Computed values

- Nb2Ga [I4/mcm]: r²SCAN volume per atom 17.0 Å3/atom
- CuMgF6 [P312]: r²SCAN electron band mass 7.20 m_0
- La2Au5Zn5 [Pmmm]: r²SCAN unscreened plasma frequency 4.64 eV, r.m.s. Fermi speed 5.43 ×10⁵ m/s, figure of merit ρ0λ 13.9 ×10⁻¹⁶ Ω m², minimum plasma frequency 4.13 eV, maximum plasma energy ħω_p 5.49 eV, electrical resistivity times electron mean free path (ρ·λ) for transport along the best axis 10.7 ×10⁻¹⁶ Ω m²
- Ba2PdScO6 [Fm-3m]: r²SCAN bulk modulus B0 150 GPa
- RbTl2PuF6 [P2_1/c]: r²SCAN ΔE_hull 65 meV per atom, E_coh 4.30 eV atom⁻¹, crystal density 6.54 g cm⁻³, spin-orbit-corrected formation energy per atom -2.905 eV atom⁻¹
- Cs3Pm2BiS6 [C2/m]: r²SCAN+rVV10 (remark: 4f levels left out) ΔE_hull 0.0 meV per atom, crystal density 4.98 g cm⁻³, spin-orbit-corrected formation energy per atom -1.718 eV atom⁻¹
- ScMgIr [P-62m]: r²SCAN distance between the nearest magnesium and iridium atoms 2.61 Å, distance between the nearest scandium and iridium atoms 2.85 Å
- TiCu4Al [Cmmm]: r²SCAN Re(ε) at 633 nm 4.6, ε″(633 nm) 22